Task: estimate the r2SCAN with HSE06 band edges result for As on Si's site in β-Ca2SiO4 (P21/c) (in the growth that favours it most).
Answer: ΔHf (EF = E_VBM + Eg/2) 0.72 eV

Q: What does r2SCAN with HSE06 band edges give for the K_Ba defect in B6 Ba7 O18 Zr1 (No. 148) (at (0.04, 0.47, 0.31), Wyckoff 18f, defect E_form minimized over allowed chemical potentials) (remark: further charges may be stable)?
A: The ΔHf (EF = E_VBM + Eg/2) is -0.30 eV.

Task: estimate the r2SCAN with HSE06 band edges result for the Al_Si defect in high-temperature BaSiO3 (in the growth regime where the defect forms most readily).
Answer: ΔHf (EF = E_VBM + Eg/2) 0.57 eV

Q: What does r2SCAN with HSE06 band edges give for Gd on Ac's site in TmAcWO6 (P312) (in the growth that favours it most)?
A: The ΔHf (EF = E_VBM + Eg/2) is 0.86 eV.

Q: What does r2SCAN with HSE06 band edges give for antisite vanadium on the aluminum sublattice in Al1 O4 V1 (No. 12) (in the growth regime where the defect forms most readily)?
A: The ΔHf (EF = E_VBM + Eg/2) is -1.02 eV.

Task: estimate the r2SCAN with HSE06 band edges result for the K_Na defect in K5 Mo4 Na3 O16 (No. 1) (Wyckoff site 1a, (x, y, z) = (0.34, 0.67, 0.68), atomic chemical potentials minimizing the defect formation energy).
Answer: ΔHf (EF = E_VBM + Eg/2) 0.00 eV

Q: What does r2SCAN with HSE06 band edges give for the O_i defect in O5 Ta2 (No. 8) (in the growth regime where the defect forms most readily) (remark: further charges may be stable)?
A: The ΔHf (EF = E_VBM + Eg/2) is 0.37 eV.

Q: What does r2SCAN with HSE06 band edges give for the Sn_Bi defect in monoclinic Bi4Ti3O12 (Wyckoff site 2a, (x, y, z) = (0.45, 0.25, 0.74), atomic chemical potentials minimizing the defect formation energy)?
A: The ΔHf (EF = E_VBM + Eg/2) is 0.67 eV.

Q: What does r2SCAN with HSE06 band edges give for the Cl_O defect in Cd1 Hg1 O2 (No. 166) (in equilibrium with the host's decomposition products)?
A: The ΔHf (EF = E_VBM + Eg/2) is 1.00 eV.

Task: estimate the r2SCAN with HSE06 band edges result for the Nb_Mo defect in Cl1 Dy1 Mo1 O4 (No. 12) (in the growth regime where the defect forms most readily) (remark: further charges may be stable).
Answer: ΔHf (EF = E_VBM + Eg/2) 1.64 eV

Q: What does r2SCAN with HSE06 band edges give for interstitial Y in Y3CuO6 (P-1) (in equilibrium with the phases into which the crystal would decompose) (remark: further charges may be stable)?
A: The ΔHf (EF = E_VBM + Eg/2) is 2.61 eV.

Task: estimate the r2SCAN with HSE06 band edges result for the Al_Hf defect in Bi2 Ca1 Hf1 O6 (No. 146) (in the growth regime where the defect forms most readily).
Answer: ΔHf (EF = E_VBM + Eg/2) 0.18 eV

Task: estimate the r2SCAN with HSE06 band edges result for the Eu_K defect in H12 K2 N6 Sn1 (No. 148) (in equilibrium with the host's decomposition products) (remark: further charges may be stable).
Answer: ΔHf (EF = E_VBM + Eg/2) -0.30 eV

Q: What does r2SCAN with HSE06 band edges give for Cl on O's site in YSc3O6 (Ia-3) (in the growth that favours it most) (remark: further charges may be stable)?
A: The ΔHf (EF = E_VBM + Eg/2) is 0.40 eV.

Q: What does r2SCAN with HSE06 band edges give for the Sb_Sn defect in O12 P3 Rb1 Sn2 (No. 148) (Wyckoff 6c, x = 0, y = 0, z = 0.34, in the chemical potential limit that most favors the defect)?
A: The ΔHf (EF = E_VBM + Eg/2) is 0.00 eV.

Task: estimate the r2SCAN with HSE06 band edges result for the W_Bi defect in Bi2 O9 W2 (No. 60) (in the growth regime where the defect forms most readily) (remark: further charges may be stable).
Answer: ΔHf (EF = E_VBM + Eg/2) -0.46 eV

Task: estimate the r2SCAN with HSE06 band edges result for K on Ti's site in anatase TiO2 (I41/amd) (in the growth that favours it most).
Answer: ΔHf (EF = E_VBM + Eg/2) 6.28 eV

Q: What does r2SCAN with HSE06 band edges give for the Ni_Zr defect in La4 O12 Zr3 (No. 1) (Wyckoff site 1a, (x, y, z) = (0.84, 0.7, 0.46), atomic chemical potentials minimizing the defect formation energy)?
A: The ΔHf (EF = E_VBM + Eg/2) is 0.68 eV.

Q: What does r2SCAN with HSE06 band edges give for Cl on O's site in Ba2Si3O8 (P21/c) (site 4e at 0.23 0.23 0.48, in the growth that favours it most)?
A: The ΔHf (EF = E_VBM + Eg/2) is 0.98 eV.

Q: What does r2SCAN+rVV10 with HSE06 band edges give for the Sb_W defect in O8 P2 W1 (No. 12) (in the growth regime where the defect forms most readily)?
A: The ΔHf (EF = E_VBM + Eg/2) is 2.33 eV.

Task: estimate the r2SCAN with HSE06 band edges result for the Cl_O defect in Ga1 In7 O12 (No. 15) (at (0.13, 0.37, 0.04), Wyckoff 8f, defect E_form minimized over allowed chemical potentials) (remark: further charges may be stable).
Answer: ΔHf (EF = E_VBM + Eg/2) 0.11 eV

Q: What does r2SCAN with HSE06 band edges give for the Gd_Mg defect in Al2 Mg1 N4 Si1 (No. 121) (in the growth regime where the defect forms most readily) (remark: further charges may be stable)?
A: The ΔHf (EF = E_VBM + Eg/2) is 0.94 eV.

Q: What does r2SCAN with HSE06 band edges give for F on O's site in Ba3Sn2O7 (I4/mmm) (site 4e at 0 0 0.31, in the growth that favours it most) (remark: further charges may be stable)?
A: The ΔHf (EF = E_VBM + Eg/2) is -0.61 eV.

Q: What does r2SCAN with HSE06 band edges give for the Sb_Sn defect in Ca2 O4 Sn1 (No. 74) (in the growth regime where the defect forms most readily) (remark: further charges may be stable)?
A: The ΔHf (EF = E_VBM + Eg/2) is -0.80 eV.